Computed values

Crystal & Space group & System & Theory & Remark & Result \\
\hline
amorphous In-Zn oxide (In:Zn = 1:3) & - & Zn atom (bonded to 4 O; 2.43 Å from the defect) at interstitial H (charge -1; as a hydroxyl; nearest metals Zn at 2.2 Å, Zn at 2.4 Å, Zn at 2.4 Å, In at 2.6 Å and Zn at 2.7 Å) & LAK on r2SCAN geometries & such values missed their lab check; a learned potential made the glass; it may ionize in a larger cell; metals trap two of the electrons, and in HSE06 such forms are almost never as stable as charge +1; includes a lasting rearrangement of the glass; the sign means little, as η is near 1 & C_Q(⁶⁷Zn) -16.6 MHz \\
amorphous In-Ga-Zn oxide (In:Ga:Zn = 1:3:6) & - & O atom (bonded to 3 Ga at 1.83 to 2.05 Å), defect-free, quenched sample 3 & HSE06 on r2SCAN geometries & such values missed their lab check; a learned potential made the glass & ¹⁷O NMR quadrupolar coupling parameter C_Q 5.57 MHz \\
bare TiN(100) surface & - & bis(ethylcyclopentadienyl)ruthenium adsorbed on a full inhibitor layer of trimethoxy(phenyl)silane (bound by SiPh(OMe)3 → SiC8H11O2* + CH3O*; 1.1 per nm²), 1.78 nm² cell & optB88-vdW//r2SCAN+rVV10 & not checked against measurements & ΔE$_{ads}$ for the molecularly adsorbed state (negative = stable) -1.18 eV \\
the Σ19 (331) twin boundary in B20 CoSi & - & - & r2SCAN & not checked against measurements; r2SCAN probably overstates its magnetism; the boundary was relaxed in a higher electronic state & work of separation into two free surfaces 3.19 J m-2 \\
anatase TiO$_2$ supercell of 8 formula units with 4 Ti replaced by Al and 2 O vacancies & - & lowest arrangement found, stress-free, space group P1 & HSE06 on r2SCAN+rVV10 geometries & not checked against measurements; the anatase cell is probably only metastable; the anatase cell is partly reconstructed & computed E$_{gap}$ 4.93 eV \\
dissociative ionization of gaseous TiF$_3$(NH$_3$) by electron impact to give TiF$_3$ + NH$_3$⁺ + 2 e⁻ & - & - & PBE0-D3(BJ)//ωB97X-D3(BJ) & not checked against measurements & E$_{th}$ (thermochemical, 0 K) 11.00 eV \\
CuAl$_2$(001) (θ phase, Al termination) with W on one top-plane Al site & - & - & rev-vdW-DF2 & - & z(W) − z(top atoms of clean surface) -0.19 Å; off-centre displacement of the tungsten atom 0.29 Å; distance from the tungsten atom to its nearest aluminum neighbor 2.64 Å; distance from the tungsten atom to its nearest copper neighbor 2.84 Å; q$_{Bader}$(W) -2.05 e; maximal displacement magnitude among host atoms 1.10 Å \\
gaseous SnOCl2⁻ & - & doublet, anion of: dichlorooxotin & ωB97X-D3(BJ) & - & ω_1 (harmonic, 6 modes in ascending order) 106 cm-1; ω_2 (harmonic, 6 modes in ascending order) 120 cm-1; ω_3 (harmonic, 6 modes in ascending order) 141 cm-1; ω_4 (harmonic, 6 modes in ascending order) 286 cm-1; ω_5 (harmonic, 6 modes in ascending order) 297 cm-1; ω_6 (harmonic, 6 modes in ascending order) 610 cm-1 \\
dissociative attachment of a free electron to IrFCl2 (gas phase, products IrCl2⁻ and F) & - & - & PBE0-D3(BJ)//ωB97X-D3(BJ) & not checked against measurements & E$_{th}$ (thermochemical, 0 K) 0.27 eV \\
4H-SiC & P63mc & interstitial F next to interstitial F, in its lowest form at each charge & HSE06 & the pair may not be bound; not checked against measurements & Fermi level above E$_V$ at which the stable charge state changes between 0 and -2, for a hydrostatic volume change of -1.5% 2.019 eV; Fermi level above E$_V$ at which the stable charge state changes between 0 and -2, for a hydrostatic volume change of +1.5% 1.997 eV; defect level E(0/-2) − E$_v$, (001) biaxial strain of -2% 1.837 eV; defect level E(0/-2) − E$_v$, (001) biaxial strain of +2% 1.992 eV; CTL (0/-2) from the valence band edge at -1% strain, [100] uniaxial loading, most favourable orientation 1.986 eV; CTL (0/-2) from the valence band edge at +1% strain, [100] uniaxial loading, most favourable orientation 2.022 eV \\
non-crystalline Ga-Zn oxide of metal composition Ga:Zn = 2:1 & - & Ga atom (neighbours O at 1.84, 1.88, 1.90 and 1.92 Å; nearest metal Ga at 3.02 Å; 6.54 Å from the defect) at an O vacancy (charge +1; the missing O was bonded to 3 Ga; nearest metals Ga at 1.5 Å, Ga at 2.2 Å, Ga at 2.6 Å, Zn at 3.3 Å and Ga at 3.3 Å) & r2SCAN & a learned potential made the glass; this form is never the stable one in HSE06 & site-projected s spin magnetisation (PAW sphere) 0.008 electrons; p-orbital spin population in the atom's PAW sphere 0.007 electrons; d-orbital spin population in the atom's PAW sphere 0.001 electrons \\
excess nitrogen atom in a-TaN & - & in one cell, at the highest saddle of the easiest endless path, with nearby atoms Ta 1.96, Ta 2.29, Ta 2.36 Å away & r2SCAN & a learned potential made the glass & q$_{Bader}$(N) -1.48 e; est. partial vol. of N 9.2 Å^3; displacement of the most displaced host atom (N) 0.78 Å \\